Compound  Symmetry  System  Method  Result
Mg4AsBr3Cl2  P-62m  Cu substituting for Mg (next to 2 As and 3 Br), 12.5% Cu  HSE06  computed ε(lowest unoccupied) − ε(highest occupied) 1.245 eV; largest atomic spin magnetic moment 0.369 Bohr magnetons
monoclinic ordered InP0.375As0.625  P2  Sn(In) (site 5 of 5), 12.5% Sn-doped  WC  computed ε(lowest unoccupied) − ε(highest occupied) 0.000 eV
trigonal AlGa5P3Sb3  P3m1  Ge(Ga) (site 3 of 5), 20% Ge-doped  MS2  computed ε(lowest unoccupied) − ε(highest occupied) 0.000 eV
WMoS3Se  -  Sc substituting for Mo in a sheet, 16.7% Sc  GFN1-xTB (tight binding)  computed ε(lowest unoccupied) − ε(highest occupied) 0.000 eV
HfSe2  P-3m1  As substituting for Se, under -0.75% of biaxial strain in the (0001) plane, 1 in 18  PBE+D3(BJ)  computed ε(lowest unoccupied) − ε(highest occupied) 0.000 eV
trigonal ordered W0.25Mo0.75S1.5Se0.5  P3m1  neutral V(Mo) (site 3 of 3), 36-atom simulation cell  PBE  computed ε(lowest unoccupied) − ε(highest occupied) 0.000 eV
tetragonal niobium dioxide  I41/a  -  PBE0  computed ε(lowest unoccupied) − ε(highest occupied) 2.006 eV
orthorhombic ordered In0.75Al0.25P0.5As0.5  Pmm2  N(P) (next to 4 In), 1 in every 8 substituted  LDA  computed ε(lowest unoccupied) − ε(highest occupied) 0.168 eV
Al4B2As3Sb3  P3m1  neutral As vacancy (next to 1 Al and 3 B), 36-atom cell  PBEsol  computed ε(lowest unoccupied) − ε(highest occupied) 0.000 eV
trigonal ordered MoS0.5Se1.25Te0.25  P3m1  Cl(Se) (site 4 of 5), 6.67% Cl-doped  GFN1-xTB (tight binding)  computed ε(lowest unoccupied) − ε(highest occupied) 0.000 eV
rhombohedral Ga5NP4  R3m  neutral V(P) (site 3 of 4), 30-atom simulation cell  HSE06  computed ε(lowest unoccupied) − ε(highest occupied) 0.000 eV
Si2N2O  Cmc21  neutral N vacancy, 30-atom cell  B3LYP  computed ε(lowest unoccupied) − ε(highest occupied) 2.137 eV; net spin magnetization integrated over the cell 1 Bohr magnetons; largest atomic spin magnetic moment 0.055 Bohr magnetons
zinc blende cadmium selenide  F-43m  In(Cd), 1 in every 16 substituted  PBEsol  computed ε(lowest unoccupied) − ε(highest occupied) 0.000 eV
Pb2Sn4S3Se3  Pm  Sb substituting for Sn (site 2 of 4), 25% Sb  PBE  computed ε(lowest unoccupied) − ε(highest occupied) 0.000 eV
rhombohedral ordered Cd0.5Hg0.5S0.5Se0.5  R3m  As(Se), 25% As-doped  r2SCAN+D3(BJ)  computed ε(lowest unoccupied) − ε(highest occupied) 0.000 eV
trigonal ordered In0.25Ga0.75Te  P3m1  neutral In(Ga) (site 2 of 3), 32-atom simulation cell  PBE+D3  computed ε(lowest unoccupied) − ε(highest occupied) 0.180 eV